DFT results

S at the symmetric (10-12)[1-210] tilt GB in Ru (hcp), Ru-site substitution, solute areal density 1.46 nm⁻² | r²SCAN | shortest S-Ru distance: 2.40 Å | Bader charge of the S solute: -0.61 e | expansion normal to the boundary, relative to the clean one: -0.05 Å
S substituting for Ru at the Σ3 (112)[1-10] symmetric tilt grain boundary in CsCl-type RuAl, 1.15 solute atoms per nm² | r²SCAN | shortest S-Ru distance: 2.34 Å | shortest S-Al distance: 2.42 Å | Bader charge of the S solute: -1.15 e | expansion normal to the boundary, relative to the clean one: 0.02 Å